DFT results

crystal & symmetry & functional & result \\
\hline
Li2CdSiSeTe3 & Cm, monoclinic & SevenNet-l3i5 (machine-learned potential) & E_f -0.6 eV per atom \\
intermetallic Ba3Sr5Pb16 & Pm, monoclinic & HSE & calculated VBM–CBM gap 0.0 eV \\